Simulation summary

| crystal | system | method | remark | distance between the center of mass and the sheet midplane [Å] | in-plane c.m. offset from the middle of the defect [Å] | Bader charge of the molecule's atoms together [e] | minimum molecule–sheet distance d(N_mol–Mo_sheet) [Å] | minimum molecule–sheet distance d(O_mol–Mo_sheet) [Å] | N-O distance between the molecule's formerly bonded atoms [Å] |
|---|---|---|---|---|---|---|---|---|---|
| one NO molecule on free-standing trigonal-prismatic (1H) monolayer MoS2 with a vacancy cluster of one Mo and all six surrounding S | dissociatively chemisorbed | r²SCAN+rVV10 | one such state, which may not be the lowest | 0.21 | 0.87 | -2.10 | 1.83 | 1.91 | 2.921 |